Simulation summary

Formula	Symmetry	System	Theory	Remark	Maximum zone-center phonon frequency (no LO-TO splitting) [cm-1]
Ba2ZrSnO6	P4/mmm	-	DFT-PBEsol	without LO-TO splitting	751
Cu2InAlO4	P-3m1	-	DFT-PBEsol	without LO-TO splitting	748
MgMoO₄ (magnesium molybdate)	Cmcm	-	SevenNet-0 (machine-learned potential)	without LO-TO splitting	909
InGaZnO₄ (IGZO)	R3m	-1.2% biaxial strain in the (0001) plane	PET-OMat-S (machine-learned potential)	without LO-TO splitting	604
YScGaN₃	Imm2	-	PET-OMat-S (machine-learned potential)	without LO-TO splitting	568
GeC	P3m1	-	DFT-PBEsol	without LO-TO splitting	775
Hg₂Zn₂S₃Se	P3m1	on the lattice of Cd2Zn2S3Se	DFT-PBEsol	without LO-TO splitting	333
Si₄GeSn₃	P2	-	GFN1-xTB (tight binding)	without LO-TO splitting	453